Computed values

Cr/AlGaN$_2$(10$\bar{1}$0) metal-semiconductor junction / r2SCAN meta-GGA / areal energy density of the interface: 2.75 J/m^2
In/AlN(000$\bar{1}$) metal-semiconductor junction / r2SCAN meta-GGA / areal energy density of the interface: 1.66 J/m^2